Simulation summary

Crystal; Space group; System; Method; Remark; net spin moment [μB per atom]; measured
NiCu; Pm-3m; -; BLYP; doubtful; 0.09; -
MnFe2Ni9; Cmmm; (100) in-plane biaxial strain of -1.5%; LAK; -; 1.36; -
C1b MnPtSn; -; -; DFT (LDA); -; 1.21; saturation moment per atom 1.17 μB (ground state)
Ba2RuPbO6; P4/mmm; -; DFT-HSE06; -; 0.30; -